DFT results

Crystal; Symmetry; Case; observed; Functional; Remark; Result
YIrSi; Pnma; -; band gap = 0 eV (a metal, no gap); HSE06; -; theoretical band gap 0.00 eV
LiBa5Nb4O15; R-3m; -; -; TM; -; density of states within about 0.4 eV of the Fermi energy 0.150 states/eV per atom
TaCuAl6; P4/mmm; neutral Al-on-Ta antisite, 32-atom cell; -; HSE12s; -; density of states within about 0.4 eV of the Fermi energy 0.381 states/eV per atom
Bi2STeI2; -; sheet; -; HSEsol; -; "theoretical maximum bandgap in the neighbourhood of the Fermi energy 1.964 eV; theoretical HOMO-LUMO energy gap ΔE_HL 1.964 eV"
Ta4RhCo (101); P4/mcc; film thickness 3.9 Å; -; r2SCAN; -; work function φ 4.06 eV
Ti5Ru4Al; P4/mmm; neutral Ti-on-Al antisite, 40-atom cell; -; PBEsol; -; density of states within about 0.4 eV of the Fermi energy 0.470 states/eV per atom
CaLaRh2; P4/mmm; -; -; vdW-DF-cx; -; density of states within about 0.4 eV of the Fermi energy 0.445 states/eV per atom
CaPtAl (10-10); P-62m; film thickness 11.8 Å; -; PBEsol; -; work function φ 2.68 eV
BaPbZr2O6; R3; -; -; r2SCAN; -; "harmonic mean of the directional hole effective masses 1.342 m0; excess enthalpy over a mechanical mixture of R-3 PbZrO3 and R-3 BaZrO3 0.514 meV atom⁻¹"
Ti4GaSn; P-6m2; germanium-on-gallium substitution, sublattice concentration 1/6; -; r2SCAN; -; "unit cell dimension a 4.621 Å; unit cell dimension c 5.544 Å; mean distance between the dopant and its 11 nearest neighbours 2.853 Å; relative variation of the volume per atom -0.200 %"
Sc3In2AlN6; Pmm2; titanium-on-scandium substitution (site 2 of 3), sublattice concentration 1/12; -; vdW-DF-C09; doubtful; theoretical maximum bandgap in the neighbourhood of the Fermi energy 1.022 eV
YbPd2Pt; P4/mmm; -; -; PBEsol; -; volume 16.5 Å³/atom